DFT results

1. C1 Ge1 V2 [P6₃/mmc, no. 194], [11̄00], [112̄0] shear strain component = +3.38%: LDA density of states N(E) averaged over approximately E_F ± 0.2 eV 0.641 states/eV per atom, strain energy E_s 4.068 meV atom⁻¹, shearing stress 3.350 GPa
2. V4CN [P-3m1], on the lattice of Ta4CN: BEEF-vdW density of states N(E) averaged over approximately E_F ± 0.2 eV 0.887 states/eV per atom
3. C1 Ge3 Si3 Ta1 [Pmm2, no. 25]: LDA density of states N(E) averaged over approximately E_F ± 0.2 eV 0.428 states/eV per atom
4. Pd2P [Fm-3m]: HSE06 density of states N(E) averaged over approximately E_F ± 0.2 eV 0.503 states/eV per atom, average electron speed at the Fermi level 7.888 10⁵ m/s
5. MnGaGe [P4/nmm], -3.6% biaxial strain in the (100) plane, other dimensions held: HISS density of states N(E) averaged over approximately E_F ± 0.2 eV 0.210 states/eV per atom, spin polarisation of the electronic states near the Fermi level -1.74 %, largest local spin magnetic moment μ_spin 4.051 Bohr magnetons; vs experiment: unstrained MnGaGe (Cu2Sb type, P4/nmm): ordered moment = 1.66 μB (for Mn, M(I) site)
6. Mo5NbRh2 [P-4m2]: HSE06 density of states N(E) averaged over approximately E_F ± 0.2 eV 0.943 states/eV per atom
7. ScZrN2 [R-3m]: LAK density of states N(E) averaged over approximately E_F ± 0.2 eV 0.240 states/eV per atom, average electron speed at the Fermi level 8.157 10⁵ m/s
8. Ca4 Fe1 N2 Ni1 Pt2 [I4/mmm, no. 139]: EV93 density of states N(E) averaged over approximately E_F ± 0.2 eV 0.332 states/eV per atom, spin polarisation of the electronic states near the Fermi level 20.63 %, largest local spin magnetic moment μ_spin 2.166 Bohr magnetons